Crystal; Space group; System; Functional; Remark; Result
Cu3VTe3S; R3m; Cr on Cu's site; r2SCAN with HSE06 band edges; -; "transition level ε(+/0) measured from the VBM 0.03 eV; transition level ε(+/0) measured down from the CBM 1.02 eV; transition level ε(0/−) measured from the VBM 0.85 eV; transition level ε(0/−) measured down from the CBM 0.19 eV"
Sr3V2O8; R-3m; (0001) surface, ending in Sr over 3 O; DFT (r2SCAN); -; shift of the outer Sr atoms toward the vacuum, relative to the slab midplane -0.17 Å
Rh2Te2IBr; Cm; -; r2SCAN+rVV10; -; "exfoliation energy 18.1 meV Å⁻²; energy per atom required to isolate a layer from the bulk 79 meV/atom; exfoliation energy for a more favorable stacking order 18.4 meV Å⁻²"
platinum tetrafluoride; Fdd2, No. 43; -; DFT (r2SCAN); -; calculated band gap 1.84 eV
Cr3B4; Immm, No. 71; dilute hafnium-for-chromium substitution (Hf(Cr)); DFT (r2SCAN); with a chemical potential of -0.64 eV for the replaced atom; heat of solution with respect to the pure elemental solute -1.44 eV
MgGa2GeN4(101); I-42m, No. 121; half a layer of Mg termination above N, from the bulk band edges; hybrid DFT (HSE06); -; EA 2.61 eV
BaPb(010); Cmcm, No. 63; Ba termination above Pb; DFT (r2SCAN); -; surface energy γ 0.28 J/m^2
NdRh2P2(100); P4/nmm, No. 129; NdRh2P2 termination above NdRh2P2; DFT (r2SCAN); -; vacuum work function 4.02 eV
Ba2Ni2ClF7; P21/m; (010) surface, ending in half a plane of F over Ba2Ni2ClF; r2SCAN+U; -; surface energy γ 0.63 J/m^2
YNi4As2; P42/mnm; (100) surface, ending in Y over Ni; DFT (r2SCAN); -; vacuum work function 2.83 eV
barium hexafluorogermanate; R-3m, No. 166; chromium-for-germanium substitution (Cr(Ge)); r2SCAN with HSE06 band edges; Its formation energy is below zero at every Fermi level, so either the crystal takes up this defect in bulk, or a competing phase that would limit it isn't listed; "transition level ε(2+/+) measured from the VBM 0.31 eV; transition level ε(2+/+) measured down from the CBM 8.26 eV; transition level ε(+/0) measured from the VBM 2.05 eV; transition level ε(+/0) measured down from the CBM 6.51 eV; transition level ε(0/−) measured from the VBM 4.14 eV; transition level ε(0/−) measured down from the CBM 4.43 eV"
CaZnO2; Pna2_1, No. 33; lanthanum-for-calcium substitution (La(Ca)); r2SCAN with HSE06 band edges; -; "transition level ε(+/0) measured from the VBM 3.77 eV; transition level ε(+/0) measured down from the CBM 0.07 eV"
zincblende gallium arsenide; -; hydrogen-for-arsenic substitution (H(As)), growth conditions most conducive to defect formation; r2SCAN with HSE06 band edges; -; "formation energy at the VBM for charge state +2 2.15 eV; formation energy at the VBM for charge state +1 2.73 eV; formation energy at the VBM for charge state 0 3.04 eV; formation energy at the VBM for charge state -1 4.17 eV; formation energy at the VBM for charge state -2 5.02 eV; formation energy at the VBM for charge state -3 6.82 eV"
ordered ZnTe0.25Se0.75; R3m, No. 160; antisite selenium on the zinc sublattice (Se(Zn)), at (0, 0, 0.49) on Wyckoff site 3a, growth optimized to form this defect; r2SCAN+rVV10 with HSE06 band edges; further charges may be stable; defect formation energy E^f for a mid-gap Fermi level 2.78 eV
cadmium arsenate; P2_1/c, No. 14; indium-for-cadmium substitution (In(Cd)), 4e position (0.05, 0.12, 0.16), grown under conditions most conducive to this defect; r2SCAN with HSE06 band edges; -; defect formation energy E^f for a mid-gap Fermi level -0.73 eV
ordered Hg0.25Cd0.75Se; P-43m, No. 215; nitrogen-for-selenium substitution (N(Se)), growth conditions most conducive to defect formation; r2SCAN+rVV10 with HSE06 band edges; further charges may be stable; formation energy at the VBM for charge state -1 4.46 eV
3R-CuRhO2; -; cobalt-for-rhodium substitution (Co(Rh)), growth conditions most conducive to defect formation; r2SCAN with HSE06 band edges; -; "formation energy at the VBM for charge state 0 0.18 eV; formation energy at the VBM for charge state -1 1.65 eV"
Ba2CuO3; Immm, No. 71; -; DFT (r2SCAN); -; E_form -2.19 eV/atom
Al2Ge2O7; C2/c, No. 15; germanium vacancy defect (Vac(Ge)); hybrid DFT (HSE06); further charges may be stable; "transition level ε(2−/4−) measured from the VBM 4.42 eV; transition level ε(2−/4−) measured down from the CBM 1.20 eV"
BaSn(AsO4)2(11-2); C2/m, No. 12; O termination above O and O, from the bulk band edges; hybrid DFT (HSE06); -; valence band maximum below the vacuum level 8.96 eV
ZnSeO3·H2O; P2_1/c, No. 14; -; r2SCAN+rVV10; -; calculated band gap 4.75 eV
CuMg2AlSe4; I-42m, No. 121; antisite copper on the magnesium sublattice (Cu(Mg)); hybrid DFT (HSE06); -; "transition level ε(+/0) measured from the VBM 0.05 eV; transition level ε(+/0) measured down from the CBM 2.67 eV; transition level ε(0/−) measured from the VBM 0.76 eV; transition level ε(0/−) measured down from the CBM 1.96 eV"
hafnium digermanide(001); Cmcm, No. 63; half a layer of HfGe2 termination above HfGe2; DFT (r2SCAN); -; shift of the outer Hf atoms toward the vacuum, relative to the slab midplane -0.23 Å
hafnium oxysulfide(111); P2_13, No. 198; 3 O termination above Hf, from the bulk band edges; DFT (r2SCAN); -; valence band maximum below the vacuum level 6.50 eV
LaSi2P6(110); Cmc2_1, No. 36; 2 P termination above SiP2 and, on the other side, P termination above 2 P; DFT (r2SCAN); -; "γ_avg 0.90 J/m^2; E_CBM − ESS (lowest unoccupied surface state) 0.91 eV; mean tensile surface stress τ (in-plane average) 1.1 N/m"
Bi2InCrO6(001); P2_1/c, No. 14; BiO termination above O; r2SCAN+U; -; sphere-integrated magnetic moment of the topmost chromium atoms 2.39 μ_B
Al17O21N3; P1, No. 1; oxygen interstitial (O(i)); r2SCAN with HSE06 band edges; further charges may be stable; "transition level ε(0/−) measured from the VBM 3.05 eV; transition level ε(0/−) measured down from the CBM 2.82 eV; transition level ε(−/2−) measured from the VBM 3.19 eV; transition level ε(−/2−) measured down from the CBM 2.68 eV"
τ-boride Nb2Co21B6(110); -; Co termination above 4 Co; DFT (r2SCAN); -; vacuum work function 4.66 eV
rubidium hexachlorostannate(331); Fm-3m, No. 225; 2 Cl (out of RbCl3) termination above RbCl (out of RbCl3) and Sn; r2SCAN+rVV10; -; surface energy γ 0.20 J/m^2
zircon-type hafnium silicate; -; fluorine–vacancy complex (F(O)–Vac(Hf)); hybrid DFT (HSE06); "F_O–v_Hf(-5) has rearranged away from the named sites; the host may rearrange around F_O–v_Hf(-5); F_O–v_Hf(-5) may not be converged"; total magnetic moment in charge state -5 0 μ_B
monoclinic rubidium tantalate; -; vanadium-for-tantalum substitution, Wyckoff 4i, at 0.26 0 0.7 in direct coordinates; r2SCAN with HSE06 band edges; further charges may be stable; "ZPL for capture of a valence-band hole (initial charge state -1) 3.10 eV; lattice relaxation energy for hole capture by the -1 charge state 0.95 eV; average phonon energy ⟨ħω⟩ for hole trapping at a defect of charge -1 85 meV; lower-bound Huang-Rhys factor for capture of a hole by the defect with charge -1 11.1; ΔEb (classical, nonradiative hole capture, q = -1) 1.22 eV; peak emission energy Eem for hole capture at charge -1 (if radiative) 2.15 eV"
ScPSe3S; P-1, No. 2; zirconium-for-scandium substitution (Zr(Sc)); hybrid DFT (HSE06); further charges may be stable; "transition level ε(+/0) measured from the VBM 1.53 eV; transition level ε(+/0) measured down from the CBM 0.47 eV"